formula, case, method, Mg-O distance (center to ligand) [Å], smallest O-Mg-O angle [degrees], largest O-Mg-O angle [degrees]
gaseous Mg(thd)2, "name: bis(2,2,6,6-tetramethyl-3,5-heptanedionato)magnesium", ωB97X-D3(BJ), 1.942, 92, 119